- threefold-coordinated Si with two Si and one O neighbours and a dangling bond, near the SiO2/Si(001) interface (model 3), 0.7 Å into the Si from interface 2, total charge 0, reaction: Si-H + H′2 → Si-H′ + HH′: HSE06 (remark: one path at one site in one model; the products have a lower arrangement; this method missed its lab check) reverse barrier 1.41 eV, reaction energy (final less initial state) 0.03 eV